We ran r2SCAN+rVV10 on the etch step *Co + *I → CoI(g) (the Co is an adatom, and takes I from the terrace) on Co(0001) bearing 1.2 terrace I per nm² (0.84 nm² surface cell) and found that its ZPE(TS) − ZPE(IS) is -0.01 eV. When indium on the gallium site (In_{Ga}) in ZnGaInO4 (space group P2/m) (ordered-cation model, ground-state structure for each q) is calculated with HSE06 hybrid DFT (remark: not checked against measurements), the relaxation volume ΔV_rel of the 0 charge state is 8.9 Å³, the formation energy sensitivity to equibiaxial tensile strain in the (001) plane for the defect with charge 0, ∂E_form/∂ε is -59 meV/% and the slope of defect formation energy vs. axial tensile strain, uniaxial stress in the [100] direction, q = 0 is -11 meV/%. When a Zn atom (bonded to 4 O; to 5 O without the defect; 2.28 Å from the defect) at interstitial H (charge +1; as a hydroxyl; nearest metals Zn at 2.3 Å, Zn at 2.5 Å, In at 2.6 Å, Zn at 2.9 Å and In at 2.9 Å) in a-InZnO (In:Zn = 1:1) is calculated with r2SCAN meta-GGA (remark: not checked against measurements; a learned potential made the glass; without the cell's charged background, about 0.2 eV higher per unit of positive charge; with the core hole its sign may differ), the initial-state Zn 1s core-level shift (CLS) from the mean Zn binding energy in the defect-free film is 0.04 eV and the Zn 1s BE shift (initial state only, same atom, defective minus pristine) is 0.30 eV. When a substitutional nickel impurity (Ni_{Si}) in diamond cubic Si (μ_tot(q = 0) = 0 μB, μ_tot(q = -1) = 1 μB) is calculated with HSE06 hybrid DFT (remark: the spin is unsure; such energies were too low in their lab check), the vertical luminescence energy for conduction-band electron capture, initial defect charge 0 is 0.34 eV, the E_opt (vertical), electron photoionization to the conduction band from charge -1 is 0.68 eV, the classical (Franck-Condon) emission energy for radiative hole capture at charge -1 is 0.46 eV and the vertical photoionization energy for hole emission from charge state 0 is 0.80 eV. When gaseous W(CO)2 (name: dicarbonyltungsten) is calculated with ωB97X-D3(BJ), the net Hirshfeld charge on the W atom is 0.33 e, the net Hirshfeld charge of each carbonyl (CO) ligand is -0.17 e, the Hirshfeld spin density on W is 1.82 and the spin population per CO ligand (Hirshfeld) is 0.09. We ran harmonic transition-state theory on optB88-vdW//rev-vdW-DF2 on the dissociation of adsorbed CH3C(C)C(CH)CH3 into adsorbed CH3C(C)C(C)CH3 and H on Ru(0001) (remark: the same calculation in rev-vdW-DF2 missed its lab check on barriers) and found that its log₁₀ of the forward rate constant kf (s⁻¹) at 200 °C is 10.6, its log₁₀ of the forward rate constant kf (s⁻¹) at 300 °C is 11.1, its log₁₀ of the forward rate constant kf (s⁻¹) at 400 °C is 11.4 and its log10 of the reverse reaction rate per site in s⁻¹ at unit coverages and 300 °C is 8.2. When HfO2 in the tetragonal P42/nmc structure with Al replacing 6.25% of the cations, charge-balanced by vacancies on 1.56% of the O sites (in-plane cell vectors of the polar phase's (111) plane scaled by -3% biaxial strain, own orientation of lowest energy, one special quasi-random Hf30Al2O63 cell) is calculated with r2SCAN+rVV10 (remark: this method missed its lab check; the tetragonal cell is distorted, and is tetragonal only on average), the mean static dielectric constant at fixed strain is 20.7, the out-of-plane static dielectric constant (constant strain, fourfold axis ~55° from the surface normal) is 20.1, the minimum principal value of the static relative permittivity tensor at fixed strain is 16.7, the intermediate principal clamped static permittivity ε^S is 20.4 and the highest principal static relative permittivity at constant strain is 25.1. We ran PBE0-D3(BJ)//ωB97X-D3(BJ) on the reaction ZrF2Cl(g) + e⁻ → ZrFCl⁺(g) + F⁻(g) + e⁻ (remark: not checked against measurements) and found that its thermochemical threshold at 0 K is 10.74 eV. We ran r2SCAN ΔSCF on r2SCAN+rVV10 geometries on a C atom (in a molecule with no bond to the surface; bonded to 2 C and N) of intact adsorbed aniline on α-cristobalite SiO2(101) with 4.9 single silanols per nm² (coverage 0.61 per nm²) (remark: not checked against measurements) and found that its C 1s XPS chemical shift with respect to aniline in the gas phase (C bonded to N and 2 C) is 0.20 eV, its initial-state part of the C 1s shift (relative to C bonded to N and 2 C in gaseous aniline) is 0.88 eV and its final-state (screening) part of the C 1s shift (relative to C bonded to N and 2 C in gaseous aniline) is -0.68 eV. We ran scalar-relativistic r2SCAN on an isolated pair of neutral In and Xe atoms (lowest electronic state found, positive if the Xe end is positive) and found that its dipole moment with the atoms 0.35 Å apart is 3.20 D, its dipole moment with the atoms 0.4 Å apart is 3.64 D, its dipole moment with the atoms 0.45 Å apart is 1.72 D, its dipole moment with the atoms 0.5 Å apart is 1.53 D, its dipole moment with the atoms 0.6 Å apart is -0.19 D and its dipole moment with the atoms 0.7 Å apart is 0.75 D. When the reaction Al(CH3)3F* + TiF3* → Al(CH3)2F* + Ti(CH3)F3* on the Al-terminated Al3Ti(110) surface is calculated with RPBE//rev-vdW-DF2, the activation barrier with respect to the separately adsorbed reactants is 0.27 eV. We ran scalar-relativistic r2SCAN on an isolated Mg⁰–Hg⁰ atom pair (lowest state identified, spin-unrestricted SCF) and found that its twice the total spin projection (2S_z) at 2.2 Å is 0.00, its twice the total spin projection (2S_z) at 2.4 Å is 0.00, its twice the total spin projection (2S_z) at 2.6 Å is 0.00, its twice the total spin projection (2S_z) at 2.8 Å is 0.00 and its twice the total spin projection (2S_z) at 3 Å is 0.00. We ran r2SCAN+rVV10//rev-vdW-DF2 on surface decomposition of CCCC(CF)O* to CCCC(C)O* + F* on the Al termination of θ-CuAl2(001) (remark: the same calculation in rev-vdW-DF2 missed its lab check; the surface itself rearranges) and found that its activation energy from the adsorbed reactant is 0.08 eV. We ran PBEsol ΔSCF on r2SCAN+rVV10 geometries on a surface Al atom (bonded to 4 O, and to N of the adsorbate; 1.7 Å below the adsorbate-free surface's top heavy atom) beside intact adsorbed trimethyl(pyrrolidino)silane on OH-terminated amorphous Al2O3 (7.2 OH nm⁻²) (at a coverage of 0.90/nm²) (remark: its lab check passed, but had no case like this; one small patch, and a learned potential made the glass; the surface is metastable, as it has a lower form; its calibration, in a metal, may not carry over; a bond of the surface opens) and found that its Al 2p3/2 core-electron binding energy (CEBE) from the adsorbate-free substrate's vacuum level on a scale anchored to one measured line is 79.66 eV. We ran r2SCAN+rVV10 on the etch step H(g) → H (on the site's own Si), with the surface's Ge-Si parted (the first reaction of H• near the Si-Ge dimer bond of (*Ge)2(*GeH)SiH) on 2×1-reconstructed Si0.5Ge0.5(100) surface, one H per dimer atom (initial first coordination shell of one Si: H at 1.49 Å and Ge at 2.38, 2.39, 2.44 Å, in-plane cell area 1.22 nm²) (remark: not checked against measurements; one random arrangement of the alloy) and found that its energy of the product relative to the separated reactants is -1.21 eV. We ran r2SCAN+rVV10 on layered hexagonal (held flat) AlN with Sc on 41.7% of the cation sites (clamped to the wurtzite phase's (0001) plane at -1% biaxial strain, one quasi-random Al28Sc20N48 cell) and found that its volume per cation is 21.04 Å³, its axial ratio c/a is 1.383 and its average in-plane normal stress, (σ1 + σ2)/2, tension positive is -29.4 GPa. When a zinc-on-silicon substitution (Zn_{Si}) in MoSi2 (space group I4/mmm) is calculated with r2SCAN meta-GGA, the Bader charge on Zn is 0.11 e, the local magnetic moment on Zn is 0.0 μB, the Ω_rel is 1.9 Å³, the shortest Zn-Si interatomic distance is 2.55 Å and the shortest Zn-Mo interatomic distance is 2.66 Å. When CO adsorbed on the Si-terminated NbSi2(10-12) surface is calculated with rev-vdW-DF2 (remark: this method missed its lab check), the adsorption energy (negative values indicate binding) is -1.41 eV and the formation energy (gas-phase references: CH4, H2O, H2) is 1.34 eV. When ZrO2 in the tetragonal P42/nmc structure with Ba replacing 6.25% of the cations, charge-balanced by vacancies on 3.12% of the O sites (cell and ions relaxed to zero stress, single Zr30Ba2O62 SQS cell) is calculated with r2SCAN+rVV10 (remark: not checked against measurements; the tetragonal cell is distorted, and is tetragonal only on average), the shortest edge length of the pseudo-cubic unit cell is 5.124 Å, the intermediate pseudocubic lattice parameter is 5.142 Å and the longest edge of the pseudocubic cell is 5.222 Å. When the etch step *WO2 + *F → WO2F(g) (the W is an adatom, and takes F from the terrace) on W(110) bearing 8.0 terrace F per nm² (1.13 nm² surface cell) is calculated with rev-vdW-DF2//r2SCAN+rVV10 (remark: not checked against measurements; a higher saddle may lie on the way), the ΔE‡ is 0.95 eV and the reverse barrier from the adsorbed products is 0.98 eV. We ran PBEsol on HSE06 geometries on an aluminum-on-silicon substitution (Al_{Si}) in β-Si3N4 (charge 0, spin 1/2, about Cs symmetry, nucleus: Si with 4 N at 1.72 to 1.74 Å, 4.31 Å from the atom with the most spin, mean of 2 alike) and found that its atomic spin population (Voronoi partitioning) is -0.001 electrons. When an interstitial iron atom (Fe_{i}) in tetragonal HfO2 (growth conditions chosen to minimise the dopant's formation energy, Fe chemical potential 0 eV referenced to the element) is calculated with r2SCAN with HSE06 band edges (remark: a lower state may be missing; an unsure finite-size correction; not checked against measurements), the energy of formation for net charge +6 with the electron chemical potential at the VBM is -11.93 eV. When an isolated Ca⁰–Pb⁰ atom pair (lowest state identified, spin-unrestricted SCF) is calculated with scalar-relativistic r2SCAN, the mean-square total spin ⟨S²⟩ at a distance of 2.2 Å is 2.01, the mean-square total spin ⟨S²⟩ at a distance of 2.4 Å is 2.44 and the mean-square total spin ⟨S²⟩ at a distance of 2.6 Å is 2.44. When antipolar orthorhombic (Pbca) HfO2 with La on 3.12% of the cation sites, Sc on 3.12% of the cation sites and compensating vacancies on 1.56% of the O sites (stress-free, one quasi-random Hf30LaScO63 cell) is calculated with r2SCAN+rVV10, the ECN(La) is 6.3, the average bond length lav of La is 2.398 Å, the ECN(Hf) is 6.7, the average bond length lav of Hf is 2.130 Å, the ECN(Sc) is 6.7 and the average bond length lav of Sc is 2.165 Å. When an isolated F⁰–Cr⁰ atom pair (lowest electronic state found, head-on collision, vs. center-of-mass energy) is calculated with scalar-relativistic Hartree-Fock (remark: not checked against measurements), the distance of closest approach at 1000 eV is 0.3873 Å and the distance of closest approach at 3000 eV is 0.2397 Å. We ran r2SCAN + a Boltzmann size-effect model on AlAu (space group P21/m) ((111) single crystal, transport along [1-10], fully diffuse surface scattering (p = 0)) (remark: not checked against measurements; its bulk resistivity comes from a calculation that missed its lab check) and found that its 295 K resistivity of a square nanowire, 5 nm × 5 nm cross-section is 57.1 uOhm cm, its 295 K resistivity of a square nanowire, 10 nm × 10 nm cross-section is 36.7 uOhm cm and its 295 K resistivity of a square nanowire, 20 nm × 20 nm cross-section is 26.6 uOhm cm. We ran harmonic transition-state theory on RPBE//rev-vdW-DF2 on the bond scission step MoN(PF3)* → Mo(PF3)* + N* on the Mo/N-terminated (001) facet of β-Mo2N and found that its log₁₀ of the forward rate constant kf (s⁻¹) at 200 °C is 1.8, its log₁₀ of the forward rate constant kf (s⁻¹) at 300 °C is 3.7, its log₁₀ of the forward rate constant kf (s⁻¹) at 400 °C is 5.0 and its log10 of the reverse reaction rate per site in s⁻¹ at unit coverages and 300 °C is 4.5. We ran DFT (PBEsol) on zinc blende GaN with Ca on 6.25% of the cation sites and compensating vacancies on 2.08% of the N sites (stress-free, one quasi-random Ga45Ca3N47 cell) (remark: not checked against measurements) and found that its lattice constant a is 4.540 Å. When the gas-phase dissociative ionization e⁻ + Al(NMe2) → Al⁺ + NMe2 + 2 e⁻ is calculated with PBE0-D3(BJ)//ωB97X-D3(BJ) (remark: not checked against measurements), the thermochemical threshold at 0 K is 9.68 eV. When an O vacancy with added N near the interface of amorphous SiO2 on amorphous InGaZnO4 (model 2) (0.5 Å into the amorphous SiO2 from interface 2) is calculated with HSE06 hybrid DFT (remark: one site in one model; shallow levels aren't counted; includes a wider rearrangement of the stack), the thermodynamically stable charge state with EF at the valence band maximum of amorphous InGaZnO4 is 3 e and the equilibrium charge state at EF = EC in a-InGaZnO4 is -1 e. We ran harmonic transition-state theory on optB88-vdW//rev-vdW-DF2 on the conversion of Zn(C2H5)* + H* to Zn* + C2H6* over the molybdenum (110) surface (remark: the same calculation in rev-vdW-DF2 missed its lab check on barriers; only an estimate, as no saddle converged) and found that its lg(kf/s⁻¹) at 200 °C, site-normalised, unit coverages is 0.6, its lg(kf/s⁻¹) at 300 °C, site-normalised, unit coverages is 2.6, its lg(kf/s⁻¹) at 400 °C, site-normalised, unit coverages is 3.9 and its log10 of the reverse reaction rate per site in s⁻¹ at unit coverages and 300 °C is 2.0. We ran r2SCAN-D4//PBE0-D3(BJ) on gaseous RhI (remark: spin-orbit coupling is treated only roughly; the program warned about an electronic state) and found that its open-shell broken-symmetry singlet energy relative to the triplet is 38.7 kJ mol⁻¹.